First-principles data

| Formula | Space group | Case | Functional | Remark | Result |
|---|---|---|---|---|---|
| added Al atom in a-Si2N2O | - | net charge +3, Fermi energy at midgap, cell average over ground-state sites | DD-PBE0 on r²SCAN geometries | not checked against measurements; a learned potential made the glass; the guest binds to a flaw of the glass in some cells | solution energy (against a free Al atom) -1.36 eV |
| TaC (tantalum carbide) | No. 225 | Zn(Ta) defect | RPBE on r²SCAN geometries | not checked against measurements | solution energy (against bulk Zn and bulk Ta) 3.51 eV |
| interstitial Mo atom in fluorinated silicate glass (SiOF) containing 7% F | - | net charge +2, Fermi energy at midgap, cell average over ground-state sites | PBEsol on r²SCAN geometries | not checked against measurements; the glass is a bond-switching model | solution energy (against bulk Mo) 6.40 eV; solution energy (against a free Mo atom) -0.72 eV |
| added Ir atom in a-W2N | - | largest-void insertion with ionic relaxation, mean of the per-site values | r2SCAN meta-GGA | not checked against measurements; a learned potential made the glass; the glass settled further at some sites | solution energy (against bulk Ir) 0.21 eV |
| interstitial Rh atom in fluorinated silicate glass (SiOF) containing 7% F | - | net charge +1, Fermi energy at midgap, cell average over ground-state sites | r²SCAN+rVV10 on r²SCAN geometries | not checked against measurements; the glass is a bond-switching model | solution energy (against bulk Rh) 3.70 eV; solution energy (against a free Rh atom) -2.09 eV |
| added Al atom in a-GeO2 | - | net charge +2, Fermi energy at midgap, cell average over ground-state sites | PBEsol on r²SCAN geometries | not checked against measurements; a learned potential made the glass | solution energy (against bulk Al) -2.65 eV; solution energy (against a free Al atom) -6.46 eV |
| Ti2N | P42/mnm | interstitial Si | PBEsol on r²SCAN geometries | not checked against measurements; a lower, disordered structure isn't counted; it pushes an atom of N off its site | solution energy (against bulk Si) 2.94 eV |
| added Ru atom in a-LaAlO3 | - | net charge +2, Fermi energy at midgap, cell average over ground-state sites | r²SCAN+rVV10 on r²SCAN geometries | not checked against measurements; a learned potential made the glass | solution energy (against bulk Ru) 2.51 eV; solution energy (against a free Ru atom) -4.16 eV |
| WN (tungsten mononitride) | No. 221 | Ag(W) defect | optB86b-vdW on r²SCAN geometries | not checked against measurements | solution energy (against bulk Ag and bulk W) 4.59 eV |
| RuTi | No. 221 | Cu(Ru) defect, element-rich limits at μi = μi(pure element) or where a vacancy formation energy reaches zero, other compounds neglected | optB86b-vdW on r²SCAN geometries | not checked against measurements | solution energy (Ru-rich, Cu from bulk Cu) 1.59 eV; solution energy (Ti-rich, Cu from bulk Cu) 0.06 eV |
| MoSi2 | I4/mmm | Au on Mo's site, rich limits set by the pure elements or spontaneous vacancies, ignoring other compounds | PBEsol on r²SCAN geometries | not checked against measurements; may not be converged with the cell's size | solution energy (Mo-rich, Au from bulk Au) 3.82 eV; solution energy (Si-rich, Au from bulk Au) 2.02 eV |
| normal-density amorphous SiO2 prepared by bond switching with a single In interstitial | - | net charge +2, Fermi energy at midgap, cell average over ground-state sites | r2SCAN meta-GGA | not checked against measurements; the glass is a bond-switching model | solution energy (against bulk In) 3.71 eV; solution energy (against a free In atom) 1.31 eV |
| added W atom in a-TaB2 | - | largest-void insertion with ionic relaxation, mean of the per-site values | RPBE on r²SCAN geometries | not checked against measurements; a learned potential made the glass; the glass settled further at some sites | solution energy (against bulk W) 0.52 eV |
| interstitial Ca atom in organosilicate glass (SiCOH) with a single methyl group per Si | - | net charge +2, Fermi energy at midgap, cell average over ground-state sites | HSE06 on r²SCAN geometries | not checked against measurements; the glass is a bond-switching model | solution energy (against a free Ca atom) -2.74 eV |
| Zr (zirconium) | No. 194 | Co(i) defect | r2SCAN meta-GGA | not checked against measurements | solution energy (against bulk Co) 0.93 eV |
| OSG network (SiCOH) of composition Si30C10O55H30 with a third as many CH3 groups as silicon atoms | - | one N2 molecule, most stable location in one simulation box, center-to-nearest-atom distance in undisturbed glass: 3.42 Å, shortest contact: N···H 3.15 Å | rev-vdW-DF2 on r²SCAN+rVV10 geometries | not checked against measurements; the glass is a bond-switching model | solution energy (from the free gas, negative if bound) -0.26 eV |
| an extra Mo atom in hydrogenated amorphous silicon nitride (SiN:H) with 20% H | - | charge +3, Fermi level at mid-gap, mean over cells' lowest sites | r²SCAN+rVV10 on r²SCAN geometries | not checked against measurements; the glass is a bond-switching model; the guest binds to a flaw of the glass in some cells | solution energy (against bulk Mo) 5.61 eV; solution energy (against a free Mo atom) -0.38 eV |
| added Bi atom in a-Al2O3 | - | net charge +3, Fermi energy at midgap, cell average over ground-state sites | PBEsol on r²SCAN geometries | not checked against measurements; a learned potential made the glass; the glass settled further in some cells | solution energy (against bulk Bi) 2.95 eV; solution energy (against a free Bi atom) 0.05 eV |
| an extra Mo atom in amorphous Si4O5N2 | - | charge +1, Fermi level at mid-gap, mean over cells' lowest sites | DD-PBE0 on r²SCAN geometries | not checked against measurements; a learned potential made the glass | solution energy (against a free Mo atom) -1.83 eV |
| V2N (divanadium nitride) | No. 162 | Ru(V) defect | optB86b-vdW on r²SCAN geometries | not checked against measurements | solution energy (against bulk Ru and bulk V) 2.03 eV |
| TaB2 (tantalum diboride) | No. 191 | Co(B) defect | optB86b-vdW on r²SCAN geometries | not checked against measurements | solution energy (against bulk Co and bulk B) -0.56 eV |
| TiSi2 (titanium disilicide) | No. 70 | B(i) defect, lowest-energy site, B coordinated by 4 Si and 2 Ti, B from B2H6 with H2 as by-product | RPBE on rescaled r²SCAN geometries | not checked against measurements | solution energy (without zero-point energy) 0.81 eV; solution energy (with zero-point energy from r2SCAN) 0.48 eV |
| added Mo atom in a-HfAl2O5 | - | net charge +3, Fermi energy at midgap, cell average over ground-state sites | HSE06 on r²SCAN geometries | not checked against measurements; a learned potential made the glass; the glass settled further in some cells | solution energy (against a free Mo atom) -3.96 eV |
| hydrogenated amorphous silicon carbonitride (SiCN:H) with 21% H (modelled as Si46N32C26H28) | - | one N2 molecule, at one cell's lowest site, centred 2.14 Å from the nearest atom of the undisturbed glass, closest contact N to H 2.34 Å | rev-vdW-DF2 on r²SCAN+rVV10 geometries | not checked against measurements; the glass is a bond-switching model; bonds of the glass change; for the intact gas, which may also react with the glass | solution energy (from the free gas, negative if bound) -0.38 eV |